Calculated properties

TiN(100) [Fm-3m]/Ca3BiN(100) [Pm-3m] / r2SCAN+rVV10 / shortest distance across: 1.85 Å / interface dipole: 1.13 eV
Dy(0001) [P63/mmc]/Zr2N2S(0001) [P63/mmc] Schottky contact / r2SCAN+rVV10 with HSE06 band edges (remark: this method failed a lab check: a barrier's change between two metals on one substrate; 4f levels left out) / electron barrier: -0.251 eV / hole barrier: 1.68 eV
Ge2Sb2Te5(0001) [P-3m1]/HfZrO4(001) [P21] [ferroelectric hafnia (100)] / r2SCAN+rVV10 / work of separation: 0.349 J/m² / shortest distance across: 3.15 Å / interface dipole: -0.244 eV
1L-WSSe (S side down) on a Nb2CS2 electrode / r2SCAN+rVV10 / unrelaxed work of separation: 0.360 J/m² / spacing: 3.14 Å / work function of the contact: 5.78 eV / change of vacuum level on adding the sheet: -0.966 eV
tetragonal Hf5Sb4 in I4/m, #87 / r2SCAN / bulk modulus: 56 GPa
Pnma YF3(101) on R-3 BiI3(0001) / r2SCAN+rVV10 with HSE06 band edges / valence offset (film less substrate): -4.25 eV / conduction offset (film less substrate): 4.06 eV
interface of KTaO3 with SrHfO3, strained to KTaO3 (001) / a dielectric-dependent hybrid + SOC / hole barrier from the first layer into the second: 0.172 eV / theoretical first layer's gap: 3.77 eV / theoretical second layer's gap: 6.31 eV
GeO2(110) [P42/mnm] grown on ZnSe(110) [F-43m] / r2SCAN+rVV10 with HSE06 band edges / valence offset (film less substrate): -3.65 eV / conduction offset (film less substrate): -2.24 eV
SrO2(001) [I4/mmm]/Sb2Te2Se(0001) [R-3m] / r2SCAN+rVV10 / work of separation: 0.349 J/m² / shortest distance across: 3.33 Å / interface dipole: -0.00479 eV
Fd-3m PrPt2(111) on P4mm PbTiO3(100) / r2SCAN+rVV10 (remark: this method failed a lab check: work of separation) / work of separation: 2.75 J/m²
InAl3Sb4 in P-43m / r2SCAN+rVV10 / net moment: 0.0 μB per atom
SrBiO3(10-1) [P21/c] grown on AlSb(110) [F-43m] / r2SCAN+rVV10 with HSE06 band edges / valence offset (film less substrate): -0.982 eV / conduction offset (film less substrate): -1.45 eV